S₄TaW (P-6m2, no. 187), niobium at the tantalum position (Nb_Ta), 1 in 4 | PBE+D3(BJ) | length of lattice vector a: 3.226 Å | cell parameter along the c axis: 12.02 Å | mean dopant–neighbour distance over the 6 closest atoms: 2.453 Å | volume change per atom: -0.149 %
ordered Al₀.₇₅Ga₀.₂₅P₀.₅As₀.₅ (R3m, no. 160) | PET-OMat-S (machine-learned potential) | maximum zone-centre phonon frequency ω_max of the modelled cell: 439.8 cm-1
S₅Ta₂ (C2/m, no. 12) | PBE+D3(BJ) (remark: doubtful) | average DOS within approximately ±0.2 eV of the Fermi level: 0.152 states/eV per atom
AsPSnZn(010) surface (Cc, no. 9), 4.1 Å film | PBE | IP: 5.23 eV
AlAsGa₂P₂ (P3m1, no. 156) | r2SCAN | calculated max. energy gap near EF: 1.822 eV | calculated energy gap between occupied and unoccupied states: 1.822 eV
AlGa₄InN₆ (Cm, no. 8) | PBE+D3 (remark: doubtful: it includes the strain energy of another functional's geometry) | E_form: -0.53 eV per atom
hexagonal Na₃Sb (P6₃/mmc, no. 194) | LDA | E_form: -0.45 eV per atom; vs measured: formation enthalpy -200 kJ/mol, or -0.52 eV/atom
CdCoGeNi (P4mm, no. 99) | PBEsol (remark: without LO-TO splitting) | highest-frequency Γ mode without LO–TO splitting: 249 cm-1